Computed values

Compound	Space group	Method	Calculated smallest direct gap [eV]
SnSi2O6	C222	PBE0	5.891